First-principles data

When a He interstitial defect (He_i) in hexagonal Ti3Nb2Ga3 in P63/mcm is calculated with r2SCAN, the binding energy of an extra helium atom to the host lattice is -1.62 eV, the volume change on inserting one He atom is 8.9 Å^3 and the change in total cell magnetisation on addition of one helium atom is 0.00 μB.

When interstitial He in Zr3N4 in C2/m is calculated with r2SCAN, the binding energy of an extra helium atom to the host lattice is -0.64 eV, the volume change on inserting one He atom is 1.9 Å^3 and the change in total cell magnetisation on addition of one helium atom is 0.00 μB.

We ran r2SCAN on a He interstitial defect (He_i) in hexagonal Ti5Nb5Ge6 in P-6 and found that its binding energy of an extra helium atom to the host lattice is -1.71 eV, its volume change on inserting one He atom is 4.3 Å^3 and its change in total cell magnetisation on addition of one helium atom is 2.43 μB.

We ran r2SCAN on a He interstitial defect (He_i) in tetragonal La3V2N6 in I4/mmm and found that its binding energy of an extra helium atom to the host lattice is -1.19 eV, its volume change on inserting one He atom is 4.0 Å^3 and its change in total cell magnetisation on addition of one helium atom is 0.00 μB.

We ran PBEsol on a He interstitial defect (He_i) in MAX-phase Ti2GaC and found that its binding energy of an extra helium atom to the host lattice is -1.87 eV, its volume change on inserting one He atom is 4.4 Å^3 and its change in total cell magnetisation on addition of one helium atom is 0.00 μB.